Task: estimate the harmonic transition-state theory on r2SCAN+rVV10//rev-vdW-DF2 result for O₃* dissociation to O₂* + O* on O/Ru(10-15) with an initial coverage of 8.9 O atoms/nm² (supercell area of 1.35 nm²) (remark: the same calculation in rev-vdW-DF2 missed its lab check on clean surfaces' barriers; the layer rearranges into a higher form than its reference, and a lower one may exist; the search may have missed a lower arrangement of the layer; the barrier may be far too high, as the top wasn't joined to the reactant; any barrier to entering the layer is left out; no saddle, as the path falls straight to the products).
Answer: log10 of the reaction probability per collision from the gas (300 °C, if the layer doesn't block it) 0.0

Q: What does harmonic transition-state theory on RPBE//rev-vdW-DF2 give for NH₃* dissociation to NH₂* + H* on C₆H₆/Mo(321) with 1.2 C₆H₆ species/nm² (supercell area of 1.67 nm²) (remark: any barrier to entering the layer is left out)?
A: The log10 of the reaction probability per collision from the gas (300 °C, if the layer doesn't block it) is -2.9.

Task: estimate the harmonic transition-state theory on RPBE//rev-vdW-DF2 result for the reaction Si2Cl6* → 2 SiCl3* on Ni-terminated δ-Ni2Si(100) (axes b < a < c) precovered with 1.9 CH2CHCH2 per nm² (1.05 nm² cell) (remark: the barrier may be too high, as the path starts above the reactants' lowest state; the layer rearranges into a higher form than its reference, and a lower one may exist; may be too fast, as any rise to the separated fragments isn't counted).
Answer: log10 of the reaction probability per collision from the gas (300 °C, if the layer doesn't block it) -29.2

Task: estimate the harmonic transition-state theory on RPBE//rev-vdW-DF2 result for the surface reaction HF(a) → F(a) + H(a) over Si-terminated TaSi₂(10-12) precovered by F at 19.6 per nm² (supercell area of 1.53 nm²) (remark: the layer has a lower arrangement that the search missed; the surface itself rearranges; counts from the reactant's rearranged layer; the top may be too high, as its layer is in a higher form than the reactant's; may include a further rebuilding of the surface; a lower path, on which other bonds change too, may exist).
Answer: log10 of the reaction probability per collision from the gas (300 °C, if the layer doesn't block it) -22.3

Q: What does harmonic transition-state theory on r2SCAN+rVV10//rev-vdW-DF2 give for the elementary step SiH₂I₂* → SiHI₂* + H* on CoSi₂(111) (Si termination) with acac pre-adsorbed at 3.4 per nm² (1.49 nm² cell, acac: acetylacetonate) (remark: the same calculation in rev-vdW-DF2 missed its lab check on clean surfaces' barriers; the layer has a lower arrangement that the search missed; the surface itself rearranges; counts from the reactant's rearranged layer; the top may be too high, as its layer is in a higher form than the reactant's)?
A: The log10 of the reaction probability per collision from the gas (300 °C, if the layer doesn't block it) is -20.4.

Task: estimate the harmonic transition-state theory on rev-vdW-DF2 result for Br transfer to the surface (MoO₂Br₂* → MoO₂Br* + Br*) on the Si-terminated Mo₃Si(110) slab with a preadsorbed H layer of 14.8 atoms nm⁻² (supercell area of 1.35 nm²) (remark: this method missed its lab check on clean surfaces' barriers; the barrier may be too high, as the path starts above the reactants' lowest state; the layer rearranges into a higher form than its reference, and a lower one may exist; may be too fast, as any rise to the separated fragments isn't counted).
Answer: log10 of the reaction probability per collision from the gas (300 °C, if the layer doesn't block it) 0.0

Q: What does harmonic transition-state theory on r2SCAN+rVV10//rev-vdW-DF2 give for the surface reaction of Cu(1-dimethylamino-2-propoxide)2*, Cu(dmap)2* → Cu(CH₃N(CH₃)CH₂CH(CH₂)O)(dmap)* + H*, on Al-terminated θ-CuAl₂(001) with 2.7 C₂H₅ per nm² already adsorbed (1.83 nm² cell, dmap: 1-dimethylamino-2-propoxide) (remark: the same calculation in rev-vdW-DF2 missed its lab check on clean surfaces' barriers; the surface itself rearranges; may be too fast, as any rise to the separated fragments isn't counted)?
A: The log10 of the reaction probability per collision from the gas (300 °C, if the layer doesn't block it) is 0.0.

Q: What does harmonic transition-state theory on r2SCAN+rVV10//rev-vdW-DF2 give for the reaction Rh(C2H4)2(acac)* → Rh(CH3C(O)CHC(CH2)O)(C2H4)2* + H* on Rh(111) precovered with 10.2 Si per nm² (1.57 nm² cell, acac: acetylacetonate) (remark: the same calculation in rev-vdW-DF2 missed its lab check on clean surfaces' barriers; the surface itself rearranges; the slab's lower magnetic state isn't used; may be too fast, as any rise to the separated fragments isn't counted)?
A: The log10 of the reaction probability per collision from the gas (300 °C) is 0.0.

Task: estimate the harmonic transition-state theory on RPBE//rev-vdW-DF2 result for the reaction Sc(Me-amd)3* → Sc(Me-amd)2* + Me-amd* on Al/Sc-terminated Al3Sc(111) precovered with 2.0 Me-amd per nm² (2.03 nm² cell, Me-amd: N,N'-dimethylacetamidinate) (remark: the layer rearranges into a higher form than its reference, and a lower one may exist; any barrier to entering the layer is left out; may be too fast, as any rise to the separated fragments isn't counted).
Answer: log10 of the reaction probability per collision from the gas (300 °C, if the layer doesn't block it) -43.0

Task: estimate the harmonic transition-state theory on rev-vdW-DF2 result for the reaction Mo((CH3)3CN)2(N(CH3)2)2* → Mo(CH3C(CH2)(CH3)N)((CH3)3CN)(N(CH3)2)2* + H* on Si-terminated tetragonal MoSi2(112) precovered with 19.4 Mo per nm² (supercell area of 1.65 nm²) (remark: this method missed its lab check on clean surfaces' barriers; may be too fast, as any rise to the separated fragments isn't counted).
Answer: log10 of the reaction probability per collision from the gas (300 °C) 0.0

Task: estimate the harmonic transition-state theory on r2SCAN+rVV10//rev-vdW-DF2 result for the dissociation step *Ir(CH₂CHCH₂)₃ → *Ir(CH₂CHCH₂)₂ + *CH₂CHCH₂ on O/Ir(111) with 7.4 O atoms per nm² already on the surface (supercell area of 1.61 nm²) (remark: the same calculation in rev-vdW-DF2 missed its lab check on clean surfaces' barriers; any barrier to entering the layer is left out; may be too fast, as any rise to the separated fragments isn't counted).
Answer: log10 of the reaction probability per collision from the gas (300 °C, if the layer doesn't block it) 0.0

Q: What does harmonic transition-state theory on rev-vdW-DF2 give for Al(CH₃)₂Cl* → Al(CH₃)Cl* + CH₃* on the Al/Ir-terminated IrAl(110) surface with 3.9 preadsorbed Al atoms/nm² (supercell area of 1.02 nm²) (remark: this method missed its lab check on clean surfaces' barriers; the saddle is mainly another motion than the bond's breaking; may be too fast, as any rise to the separated fragments isn't counted; further bonds break past the saddle)?
A: The log10 of the reaction probability per collision from the gas (300 °C) is 0.0.

Q: What does harmonic transition-state theory on RPBE//rev-vdW-DF2 give for Si₃H₈* dissociation into SiH₃SiH₂SiH₂* and H* on the Si-terminated (112) surface of tetragonal WSi₂ with 6.4 preadsorbed Br atoms per nm² (supercell area of 1.24 nm²) (remark: the layer has a lower arrangement that the search missed; the surface itself rearranges; the layer rearranges into a higher form than its reference, and a lower one may exist; the saddle is mainly another motion than the bond's breaking)?
A: The log10 of the reaction probability per collision from the gas (300 °C, if the layer doesn't block it) is -25.5.

Task: estimate the harmonic transition-state theory on RPBE//rev-vdW-DF2 result for Cl transfer to the surface (Ti(CH₃)Cl₃* → Ti(CH₃)Cl₂* + Cl*) on the Al-terminated Al₃Ti(110) slab with a preadsorbed H layer of 17.1 atoms nm⁻² (supercell area of 1.4 nm²) (remark: the search may have missed a lower arrangement of the layer; any barrier to entering the layer is left out; may be too fast, as any rise to the separated fragments isn't counted).
Answer: log10 of the reaction probability per collision from the gas (300 °C, if the layer doesn't block it) -6.7

Task: estimate the harmonic transition-state theory on r2SCAN+rVV10//rev-vdW-DF2 result for the surface reaction SiH₂Cl₂* → SiH₂Cl* + Cl* on silicon-terminated NbSi₂(10-12) precovered with 7.8 CH₃/nm² (supercell area of 1.53 nm²) (remark: the same calculation in rev-vdW-DF2 missed its lab check on clean surfaces' barriers; the surface itself rearranges; the layer rearranges into a higher form than its reference, and a lower one may exist; may include a further rebuilding of the surface; any barrier to entering the layer is left out).
Answer: log10 of the reaction probability per collision from the gas (300 °C, if the layer doesn't block it) -11.2

Q: What does harmonic transition-state theory on rev-vdW-DF2 give for the reaction Ru(EtCp)2* → Ru(cyclo[C(CHCH3)CHCHCHCH])(EtCp)* + H* on Al-terminated RuAl(100) precovered with 22.3 Ru per nm² (supercell area of 1.61 nm²) (remark: this method missed its lab check on clean surfaces' barriers; the search may have missed a lower arrangement of the layer; may be too fast, as any rise to the separated fragments isn't counted)?
A: The log10 of the reaction probability per collision from the gas (300 °C) is 0.0.